Computed values

Compound; System; Theory; Remark; Result
gaseous NbBr3⁻; quartet, anion of: niobium tribromide; ωB97X-D3(BJ); -; "niobium–bromine distance (centre to ligand) 2.530 Å; angle between two Nb–Br bonds 120 °"
the transition state of the gas-phase abstraction NbBr5 + CH3 → NbBr4 + CH3Br; doublet path; ωB97X-D3(BJ); -; "breaking Nb–Br bond length 2.45 Å; Mayer bond order of the scissile niobium–bromine bond 1.12; r(C–Br) for the bond being formed 2.70 Å; Mayer bond order of the developing carbon–bromine bond 0.20"
the gas-phase silylation NbBr5 + Si2H6 → Nb(SiH3)Br4 + SiH3Br; -; ωB97X-D3(BJ); -; "d(Nb-Br) for the reacting bond of reactant 1 2.45 Å; BO_Mayer(Nb–Br) of the reacting bond in reactant 1 1.16; first reactant's Hirshfeld charge on niobium 0.61 e; d(Si–Si) of the reacting bond in the second reactant 2.33 Å; Mayer bond order of the reactive silicon–silicon bond in reactant 2 0.95; Hirshfeld charge q(Si) at the reaction centre of the second reactant 0.2 e"
the transition state of the gas-phase ligand exchange NbBr5 + AlH3 → NbHBr4 + AlH2Br; singlet path, step 2 of 2; ωB97X-D3(BJ); -; "niobium–bromine distance for the bond that the reaction cleaves 2.78 Å; Mayer bond order (MBO) of the Nb–Br bond cleaved during the reaction 0.55; aluminum–hydrogen distance for the bond that the reaction cleaves 1.87 Å; Mayer bond order (MBO) of the Al–H bond cleaved during the reaction 0.23; Nb–H separation for the bond created by the reaction 1.75 Å; Mayer bond order of the new Nb–H bond made by the reaction 0.69"
intermediate complex in the gas-phase protolytic reaction between NbBr5 and N2H4 forming Nb(NH2NH)Br4 and HBr; singlet, whose only reacting bonds are the old H-N and the new Nb-N; ωB97X-D3(BJ); -; "niobium–bromine distance for the bond that the reaction cleaves 4.13 Å; Mayer bond order (MBO) of the Nb–Br bond cleaved during the reaction 0.06; hydrogen–nitrogen distance for the bond that the reaction cleaves 1.07 Å; Mayer bond order (MBO) of the H–N bond cleaved during the reaction 0.78; Nb–N separation for the bond created by the reaction 2.17 Å; Mayer bond order of the new Nb–N bond made by the reaction 1.26"
gas-phase ligand-exchange TS for NbBr5 + SiH2Cl2 → NbBr4Cl + SiH2BrCl; singlet path; ωB97X-D3(BJ); -; "breaking Nb–Br bond length 2.64 Å; Mayer bond order of the scissile niobium–bromine bond 0.71; breaking Si–Cl bond length 2.30 Å; Mayer bond order of the scissile silicon–chlorine bond 0.69; r(Nb–Cl) for the bond being formed 2.57 Å; Mayer bond order of the developing niobium–chlorine bond 0.60"
ligand-exchange pathway from NbBr5 + Si2H6 to NbHBr4 + SiH3SiH2Br in the gas phase; -; ωB97X-D3(BJ); -; "d(Nb-Br) for the reacting bond of reactant 1 2.45 Å; BO_Mayer(Nb–Br) of the reacting bond in reactant 1 1.16; first reactant's Hirshfeld charge on niobium 0.61 e; Si–H interatomic distance for the bond undergoing reaction in the second reactant 1.49 Å; Si–H Mayer bond order in the second reactant (reacting bond) 0.95; Hirshfeld charge q(Si) at the reaction centre of the second reactant 0.2 e"
formation of NbBr4 and HBr from NbBr5 and a free H atom via gas-phase abstraction; -; ωB97X-D3(BJ); -; "d(Nb-Br) for the reacting bond of reactant 1 2.45 Å; BO_Mayer(Nb–Br) of the reacting bond in reactant 1 1.16; first reactant's Hirshfeld charge on niobium 0.61 e"
gaseous NbBr2⁻; quintet, anion of: niobium dibromide; ωB97X-D3(BJ); a ground state's spin is unsure; "niobium–bromine distance (centre to ligand) 2.581 Å; angle between two Nb–Br bonds 179 °"
the gas-phase insertion NbBr5 + SiH2 → Nb(SiH2Br)Br4; -; ωB97X-D3(BJ); the bond is only partly broken in the product; "internuclear distance R(Nb-Br) of the ruptured bond in the reaction product 2.92 Å; MBO(Nb···Br) for the cleaved bond in the product 0.40; Nb–Si internuclear separation for the product's new bond 2.55 Å; BO_Mayer(Nb–Si) of the new bond in the product 0.91; Si–Br internuclear separation for the product's new bond 2.25 Å; BO_Mayer(Si–Br) of the new bond in the product 0.95"
NbBr4I···AlBrI2 product complex formed by gas-phase ligand exchange between NbBr5 and AlI3; singlet; ωB97X-D3(BJ); -; "niobium–bromine distance for the bond that the reaction cleaves 2.74 Å; Mayer bond order (MBO) of the Nb–Br bond cleaved during the reaction 0.61; aluminum–iodine distance for the bond that the reaction cleaves 4.10 Å; Mayer bond order (MBO) of the Al–I bond cleaved during the reaction 0.00; Nb–I separation for the bond created by the reaction 2.62 Å; Mayer bond order of the new Nb–I bond made by the reaction 1.41"
encounter complex of NbBr5 and SiH2 preceding the gas-phase insertion that yields Nb(SiH2Br)Br4; singlet; ωB97X-D3(BJ); -; "niobium–bromine distance for the bond that the reaction cleaves 2.66 Å; Mayer bond order (MBO) of the Nb–Br bond cleaved during the reaction 0.66; Nb–Si separation for the bond created by the reaction 3.18 Å; Mayer bond order of the new Nb–Si bond made by the reaction 0.30; Si–Br separation for the bond created by the reaction 2.41 Å; Mayer bond order of the new Si–Br bond made by the reaction 0.72"